With r2SCAN, we obtain for TiAl12 [Im-3, no. 204] an E_form of -0.06 eV per atom.

With r2SCAN+rVV10, we obtain for MgF2 [P2/m, no. 10] a bulk modulus of 45 GPa. Experiment gives MgF2 (rutile, P42/mnm) a bulk modulus of 99.57 GPa (polycrystal, 298 K, isothermal, ultrasonic pulse).

With r2SCAN, we obtain for ScZrRhAg [P4/nmm, no. 129] an E_form of -0.50 eV per atom.

Calculations on HoAlTeO6 [P312, no. 149] with r2SCAN+rVV10 yield a modulus of rigidity (G) of 91 GPa and an elastic modulus (E) of 233 GPa.

With HSE06, we obtain for La3YTe6 [R3] a computed band gap E_g of 2.18 eV.

With r2SCAN+rVV10, we obtain for GdCuHg7Zn7Se8S8 [Cm, no. 8] (remark: the magnetic order is undecided) a maximum local magnetic moment of 6.97 Bohr magnetons, a spontaneous magnetization of 0.11 T and a magnetic energy difference ΔE = E_other − E_FM (lowest-energy other order) of -1 meV per magnetic atom.

Calculations on Ra9Sn4O16(O2) [P4/m, no. 83] with r2SCAN yield a volume per atom of 17.5 Å³ per atom.

Calculations on orthorhombic La4Ni3O10 [Cmce, no. 64] with r2SCAN yield an E_form of -2.69 eV per atom.